First-principles data

Formula & Symmetry & System & Method & Elastic Debye temperature [K] & experiment \\
\hline
Cu3AsCl3 & Pm & - & r2SCAN meta-GGA & 224.1 & - \\
Rb3CsP2Cl10 & No. 25 & - & DFT (PBEsol) & 164.7 & - \\
Mg2GeS4 & No. 164 & on the lattice of Mg2SiS4 & r2SCAN meta-GGA & 397.6 & - \\
HgCd2Se3 & No. 44 & - & r2SCAN meta-GGA & 166.8 & - \\
hexagonal tantalum diboride & - & - & rev-vdW-DF2 & 633.0 & Debye temperature 452 K (calorimetric, low temperature, acoustic modes only convention, low-temperature heat capacity) \\
HfBaP2 & No. 166 & - & DFT (PBEsol) & 302.3 & - \\
Al3Cu2CoTaScLi & No. 6 & - & r2SCAN meta-GGA & 375.3 & - \\
Ga2TiZr5C2 & No. 38 & - & DFT (PBEsol) & 462.0 & - \\
Hf5C4O & No. 71 & - & r2SCAN meta-GGA & 536.2 & - \\
KTlZn2P2 & P-3m1 & - & r2SCAN meta-GGA & 276.1 & - \\
Pb3ZrPd2 & No. 42 & - & r2SCAN meta-GGA & 163.0 & - \\
ScCd2CuTe4 & No. 121 & - & r2SCAN meta-GGA & 159.6 & - \\
V2U & No. 227 & - & r2SCAN meta-GGA & 281.5 & - \\
GeSi4C4Sn & No. 82 & - & r2SCAN meta-GGA & 762.7 & - \\
titanium carbide & No. 194 & - & MEAM (force field) & 848.0 & TiC (Fm-3m): Debye temperature 916 K (single crystal) \\
PbSiTeO6 & No. 188 & - & r2SCAN meta-GGA & 412.6 & - \\
AlZn2LiSe4 & No. 82 & on the lattice of LiCd2AlSe4 & HSE06 hybrid DFT & 271.0 & - \\
SnCdCu4S6 & No. 10 & - & DFT (PBEsol) & 326.3 & - \\
NaSrSbCl6 & P312 & on the lattice of NaCaSbCl6 & DFT (PBEsol) & 173.6 & - \\
AlIn4P4Sb & No. 44 & - & MACE-MPA-0 (machine-learned potential) & 267.8 & - \\
bismuth antimonate & No. 65 & - & SG4 & 384.8 & - \\
SrRb2F2I2 & No. 139 & on the lattice of Rb2CaF2I2 & r2SCAN meta-GGA & 208.6 & - \\
CuRh2Pd2 & No. 63 & - & DFT (PBEsol) & 383.6 & - \\
PbCdKCs & No. 40 & - & DFT (PBEsol) & 103.2 & - \\
Ag2MgCl2Br2 & Cmmm & - & vdW-DF2 & 158.4 & - \\
AlCa2LiSe4 & No. 82 & - & HSE06 hybrid DFT & 188.9 & - \\
Co4Ta3Ge2Si2 & No. 71 & - & r2SCAN meta-GGA & 469.3 & - \\
Eu2CN2Cl2 & No. 12 & - & DFT (PBEsol) & 240.5 & - \\
Hg2SiTe4 & No. 121 & - & DFT (PBEsol) & 141.7 & - \\
NbMoC2 & P-6m2 & - & r2SCAN meta-GGA & 674.0 & - \\
Rb2ScSbTe4 & P2/m & - & DFT (PBEsol) & 189.1 & - \\
Sc4GeSe3 & No. 65 & - & DFT (PBEsol) & 391.5 & - \\